According to r2SCAN+rVV10, tBuOH adsorbed on fluorinated monoclinic HfO2(-111), with 18.3 F per nm² (0.76 intact molecules per nm²) (remark: the surface is metastable, as it has a lower form; a bond of the surface opens) has a surface distortion energy of 0.81 eV, a distortion energy of the adsorbate, E$_{dist}$,ads of 0.16 eV, an adsorbate-surface interaction energy relative to the deformed fragments of -2.40 eV and a dispersion component of the adsorption energy from the nonlocal correlation functional of -0.41 eV. At the r2SCAN+rVV10 level, benzotriazole adsorbed on bare α-Al2O3(0001) (coverage 0.73 per nm², intact) shows a surface distortion energy of 0.64 eV, a distortion energy of the adsorbate, E$_{dist}$,ads of 0.19 eV, an adsorbate-surface interaction energy relative to the deformed fragments of -2.89 eV and a dispersion component of the adsorption energy from the nonlocal correlation functional of -0.28 eV. At the r2SCAN+rVV10 level, SiMe3(OEt) adsorbed on Ru(0001), with a quarter layer of O in hcp hollows (2×2) (0.99 intact molecules per nm²) shows a surface distortion energy of 0.04 eV, a distortion energy of the adsorbate, E$_{dist}$,ads of 0.09 eV, an adsorbate-surface interaction energy relative to the deformed fragments of -1.22 eV and a dispersion component of the adsorption energy from the nonlocal correlation functional of -0.68 eV. At the r2SCAN+rVV10 level, WOCl$_{4}$ adsorbate on NH$_{2}$/NH-terminated β-Si$_{3}$N$_{4}$(0001) (6.0 NH$_{2}$ nm⁻², 6.0 NH nm⁻²) (0.67 intact molecules per nm²) (remark: the gap nearly closes, so it's sensitive to the cell and method) shows a surface distortion energy of 0.60 eV, a distortion energy of the adsorbate, E$_{dist}$,ads of 1.31 eV, an adsorbate-surface interaction energy relative to the deformed fragments of -3.18 eV, a dispersion component of the adsorption energy from the nonlocal correlation functional of -0.48 eV, a change in vibrational zero-point energy (ZPE) due to adsorption of 0.01 eV and a highest harmonic wavenumber of the adsorbate of 994 1/cm. According to r2SCAN+rVV10, WO2Cl2 adsorbed on bare Cu(111) (coverage 1.14 per nm², intact) (remark: at best metastable, as a reacted form is lower in r2SCAN+rVV10) has a surface distortion energy of 0.04 eV, a distortion energy of the adsorbate, E$_{dist}$,ads of 0.05 eV, an adsorbate-surface interaction energy relative to the deformed fragments of -0.83 eV, a dispersion component of the adsorption energy from the nonlocal correlation functional of -0.44 eV, a change in vibrational zero-point energy (ZPE) due to adsorption of 0.00 eV and a highest harmonic wavenumber of the adsorbate of 1027 1/cm. At the r2SCAN+rVV10 level, atomic O adsorbed on hydroxylated wurtzite ZnO(10-10), with 3.0 terminal OH, 3.0 bridging OH and 3.0 H2O per nm² (coverage of 0.75 nm⁻²) (remark: at best metastable, as a reacted form is lower in r2SCAN+rVV10; a bond of the surface opens) shows a surface distortion energy of 3.19 eV, an adsorbate-surface interaction energy relative to the deformed fragments of -4.99 eV, a dispersion component of the adsorption energy from the nonlocal correlation functional of -0.09 eV, a change in vibrational zero-point energy (ZPE) due to adsorption of 0.09 eV and a highest harmonic wavenumber of the adsorbate of 927 1/cm. According to r2SCAN+rVV10, N2O adsorbed on bare NiSi(010), in the setting Pnma, whose b is the shortest axis (coverage 0.89 per nm², intact) (remark: the thin slab distorts; the surface is metastable, as it has a lower form; at best metastable, as a reacted form is lower in r2SCAN+rVV10; a bond of the surface opens) has a surface distortion energy of 0.62 eV, a distortion energy of the adsorbate, E$_{dist}$,ads of 4.73 eV, an adsorbate-surface interaction energy relative to the deformed fragments of -7.14 eV, a dispersion component of the adsorption energy from the nonlocal correlation functional of -0.26 eV, a change in vibrational zero-point energy (ZPE) due to adsorption of -0.02 eV and a highest harmonic wavenumber of the adsorbate of 1051 1/cm. At the r2SCAN+rVV10 level, AlMe3 adsorbed on amorphous SiO2 with 4.1 F per nm² (coverage 0.69 per nm², intact) (remark: one small patch, and a learned potential made the glass; the surface is metastable, as it has a lower form; at best metastable, as a reacted form is lower in r2SCAN+rVV10) shows a surface distortion energy of 0.04 eV, a distortion energy of the adsorbate, E$_{dist}$,ads of 0.06 eV, an adsorbate-surface interaction energy relative to the deformed fragments of -0.69 eV and a dispersion component of the adsorption energy from the nonlocal correlation functional of -0.33 eV. According to r2SCAN+rVV10, AlCl3 adsorbed on graphite(0001) (0.77 intact molecules per nm²) has a surface distortion energy of 0.02 eV, a distortion energy of the adsorbate, E$_{dist}$,ads of 0.11 eV, an adsorbate-surface interaction energy relative to the deformed fragments of -0.70 eV, a dispersion component of the adsorption energy from the nonlocal correlation functional of -0.36 eV, a change in vibrational zero-point energy (ZPE) due to adsorption of 0.01 eV and a highest harmonic wavenumber of the adsorbate of 598 1/cm. At the r2SCAN+rVV10 level, HfCp2Me2 adsorbed on amorphous Si2N2O with 1.7 NH2, 3.4 OH and 3.4 NH per nm² (0.85 intact molecules per nm²) (remark: one small patch, and a learned potential made the glass; the surface is metastable, as it has a lower form) shows a surface distortion energy of 0.07 eV, a distortion energy of the adsorbate, E$_{dist}$,ads of 0.08 eV, an adsorbate-surface interaction energy relative to the deformed fragments of -1.03 eV and a dispersion component of the adsorption energy from the nonlocal correlation functional of -0.57 eV. According to r2SCAN+rVV10, NH$_{3}$ on clean ZrN(100) (0.73 intact molecules per nm²) (remark: the program warned about an electronic state) has a surface distortion energy of 0.05 eV, a distortion energy of the adsorbate, E$_{dist}$,ads of 0.00 eV, an adsorbate-surface interaction energy relative to the deformed fragments of -1.07 eV, a dispersion component of the adsorption energy from the nonlocal correlation functional of -0.17 eV, a change in vibrational zero-point energy (ZPE) due to adsorption of 0.08 eV and a highest harmonic wavenumber of the adsorbate of 3549 1/cm. At the r2SCAN+rVV10 level, SiH$_{4}$ adsorbed on Si(100)-(2×1) with one OH and one H per dimer, all OH on the same side of the row (0.85 intact molecules per nm²) shows a surface distortion energy of 0.02 eV, a distortion energy of the adsorbate, E$_{dist}$,ads of 0.01 eV, an adsorbate-surface interaction energy relative to the deformed fragments of -0.29 eV, a dispersion component of the adsorption energy from the nonlocal correlation functional of -0.16 eV, a change in vibrational zero-point energy (ZPE) due to adsorption of 0.06 eV and a highest harmonic wavenumber of the adsorbate of 2253 1/cm. At the r2SCAN+rVV10 level, HfCl$_{4}$ on freestanding 1L-WSe$_{2}$ (0.66 intact molecules per nm²) shows a surface distortion energy of 0.00 eV, a distortion energy of the adsorbate, E$_{dist}$,ads of 0.01 eV, an adsorbate-surface interaction energy relative to the deformed fragments of -0.46 eV, a dispersion component of the adsorption energy from the nonlocal correlation functional of -0.35 eV, a change in vibrational zero-point energy (ZPE) due to adsorption of 0.01 eV and a highest harmonic wavenumber of the adsorbate of 396 1/cm. At the r2SCAN+rVV10 level, Zr(NMe2)4 adsorbed on bare Mo(110) (0.89 intact molecules per nm²) shows a surface distortion energy of 0.41 eV, a distortion energy of the adsorbate, E$_{dist}$,ads of 1.38 eV, an adsorbate-surface interaction energy relative to the deformed fragments of -5.62 eV and a dispersion component of the adsorption energy from the nonlocal correlation functional of -1.36 eV. At the r2SCAN+rVV10 level, HfF$_{4}$ adsorbed on W(110)-(2×1)-O with 0.5 ML O in threefold hollows (0.88 intact molecules per nm²) shows a surface distortion energy of 0.34 eV, a distortion energy of the adsorbate, E$_{dist}$,ads of 0.92 eV, an adsorbate-surface interaction energy relative to the deformed fragments of -2.94 eV, a dispersion component of the adsorption energy from the nonlocal correlation functional of -0.42 eV, a change in vibrational zero-point energy (ZPE) due to adsorption of 0.02 eV and a highest harmonic wavenumber of the adsorbate of 676 1/cm. According to r2SCAN+rVV10, MoF$_{6}$ adsorbed at the bare (001) face of monoclinic WO$_{3}$ (0.92 intact molecules per nm²) has a surface distortion energy of 0.06 eV, a distortion energy of the adsorbate, E$_{dist}$,ads of 0.07 eV, an adsorbate-surface interaction energy relative to the deformed fragments of -0.83 eV and a dispersion component of the adsorption energy from the nonlocal correlation functional of -0.35 eV. According to r2SCAN+rVV10, atomic Cl adsorbed on hydroxylated bixbyite Y2O3(111), with 3.1 bridging OH per nm² (coverage 0.52 per nm²) (remark: the gap nearly closes, so it's sensitive to the cell and method) has a surface distortion energy of 1.19 eV, an adsorbate-surface interaction energy relative to the deformed fragments of -3.62 eV, a dispersion component of the adsorption energy from the nonlocal correlation functional of -0.16 eV, a change in vibrational zero-point energy (ZPE) due to adsorption of 0.02 eV and a highest harmonic wavenumber of the adsorbate of 156 1/cm. At the r2SCAN+rVV10 level, MoO$_{2}$Cl$_{2}$ adsorbed on the bare (0001) facet of Co (1.19 intact molecules per nm²) (remark: partly dissociated, with a bond stretched by over 18%; at best metastable, as a reacted form is lower in r2SCAN+rVV10) shows a surface distortion energy of 0.37 eV, a distortion energy of the adsorbate, E$_{dist}$,ads of 3.46 eV, an adsorbate-surface interaction energy relative to the deformed fragments of -6.59 eV, a dispersion component of the adsorption energy from the nonlocal correlation functional of -0.65 eV, a change in vibrational zero-point energy (ZPE) due to adsorption of -0.01 eV and a highest harmonic wavenumber of the adsorbate of 822 1/cm. According to r2SCAN+rVV10, atomic O adsorbed on bare β-Mo$_{2}$N(001) (coverage of 0.69 nm⁻²) (remark: the surface is metastable, as it has a lower form) has a surface distortion energy of 0.50 eV, an adsorbate-surface interaction energy relative to the deformed fragments of -6.64 eV, a dispersion component of the adsorption energy from the nonlocal correlation functional of -0.10 eV, a change in vibrational zero-point energy (ZPE) due to adsorption of 0.06 eV and a highest harmonic wavenumber of the adsorbate of 513 1/cm. According to r2SCAN+rVV10, CoCp2 adsorbed on bare NiAl(110) (1.08 intact molecules per nm²) has a surface distortion energy of 0.01 eV, a distortion energy of the adsorbate, E$_{dist}$,ads of 0.08 eV, an adsorbate-surface interaction energy relative to the deformed fragments of -1.10 eV and a dispersion component of the adsorption energy from the nonlocal correlation functional of -0.43 eV. At the r2SCAN+rVV10 level, Pt(MeCp)Me3 adsorbed on Si0.5Ge0.5(100)-(2×1), with one Cl on each dimer atom (0.82 intact molecules per nm²) (remark: one random arrangement of the alloy) shows a surface distortion energy of 0.00 eV, a distortion energy of the adsorbate, E$_{dist}$,ads of 0.01 eV, an adsorbate-surface interaction energy relative to the deformed fragments of -0.52 eV and a dispersion component of the adsorption energy from the nonlocal correlation functional of -0.39 eV. At the r2SCAN+rVV10 level, AlMe2Cl adsorbed on hydroxylated bixbyite In2O3(111), with 3.4 bridging OH per nm² (0.56 intact molecules per nm²) (remark: at best metastable, as a reacted form is lower in r2SCAN+rVV10) shows a surface distortion energy of 0.51 eV, a distortion energy of the adsorbate, E$_{dist}$,ads of 0.94 eV, an adsorbate-surface interaction energy relative to the deformed fragments of -4.17 eV and a dispersion component of the adsorption energy from the nonlocal correlation functional of -0.43 eV. According to r2SCAN+rVV10, octafluorocyclobutane adsorbed on hydroxylated monoclinic ZrO2(-111), with 4.5 bridging OH per nm² (0.75 intact molecules per nm²) has a surface distortion energy of 0.01 eV, a distortion energy of the adsorbate, E$_{dist}$,ads of 0.01 eV, an adsorbate-surface interaction energy relative to the deformed fragments of -0.65 eV and a dispersion component of the adsorption energy from the nonlocal correlation functional of -0.38 eV. At the r2SCAN+rVV10 level, H2S adsorbed on Ge(100)-(2×1), with one Cl on each dimer atom (coverage 0.78 per nm², intact) shows a surface distortion energy of 0.00 eV, a distortion energy of the adsorbate, E$_{dist}$,ads of 0.00 eV, an adsorbate-surface interaction energy relative to the deformed fragments of -0.18 eV, a dispersion component of the adsorption energy from the nonlocal correlation functional of -0.09 eV, a change in vibrational zero-point energy (ZPE) due to adsorption of 0.03 eV and a highest harmonic wavenumber of the adsorbate of 2712 1/cm.